Mn3O4Rb2 (C2/c, #15)
functional: r2SCAN+U
ΔE_f: -1.8 eV per atom